{"compound": "quartz (silica)", "space_group": "P3₂21", "system": "Oᵢ, charge +1, spin 1/2, about C1 symmetry, nucleus: O with 1 O at 1.31 Å and 1 Si at 1.78 Å, with the most spin", "method": "r²SCAN on HSE06 geometries", "quadrupole coupling eQVzz/h of ¹⁷O [MHz]": -13.9, "net spin on the atom (in its Voronoi cell) [electrons]": 0.455}
{"compound": "monoclinic hafnia", "system": "(C_O–F_O) defect complex, charge +2, spin 1/2, on the O site with 3 Hf at a mean 2.08 Å and the O site with 3 Hf at a mean 2.08 Å, about C1 symmetry, nucleus: O with 3 Hf at 2.05 to 2.13 Å, 2.77 Å from the atom with the most spin", "method": "PBEsol on HSE06 geometries", "remark": "the sign means little, as η is near 1", "quadrupole coupling eQVzz/h of ¹⁷O [MHz]": 0.52}
{"compound": "InGaZnO₄ (IGZO)", "space_group": "P2/m", "system": "(Li_Zn–v_O) defect complex, Ga and Zn ordered in rows, charge 0, spin 1/2, on the O site with 3 In and 1 Zn at a mean 2.12 Å, about Cs symmetry, nucleus: O with 1 Ga at 1.98 Å and 3 In at 2.19 to 2.23 Å, 2.19 Å from the atom with the most spin, mean of 2 alike", "method": "r²SCAN on HSE06 geometries", "remark": "this charge is never the stable one", "quadrupole coupling eQVzz/h of ¹⁷O [MHz]": -1.71, "net spin on the atom (in its Voronoi cell) [electrons]": 0.065}
{"compound": "α-aluminum oxide", "space_group": "R3̄c", "system": "Oᵢ, charge +2, spin 1, about C1 symmetry, nucleus: O with 1 O at 1.33 Å and 1 Al at 1.87 Å, part of the defect and with the most spin", "method": "r²SCAN on HSE06 geometries", "remark": "a lower, rearranged state exists; the ground state is unsure", "quadrupole coupling eQVzz/h of ¹⁷O [MHz]": -12.9, "net spin on the atom (in its Voronoi cell) [electrons]": 0.660}
{"compound": "rutile titanium dioxide", "space_group": "P4₂/mnm", "system": "(Hᵢ–Hᵢ) defect complex, charge +1, spin 1/2, about C1 symmetry, nucleus: O with 3 Ti at 1.87 to 2.03 Å, 2.03 Å from the atom with the most spin", "method": "PBEsol on HSE06 geometries", "remark": "this charge is never the stable one; the sign means little, as η is near 1", "quadrupole coupling eQVzz/h of ¹⁷O [MHz]": 0.98}
{"compound": "wurtzite ZnO", "space_group": "P63mc", "system": "C on O's site, charge 0, spin 1, about C1 symmetry, nucleus: O with 4 Zn at 1.98 to 2.01 Å, 3.15 Å from the atom with the most spin", "method": "r²SCAN on HSE06 geometries", "remark": "the sign means little, as η is near 1", "quadrupole coupling eQVzz/h of ¹⁷O [MHz]": -0.30}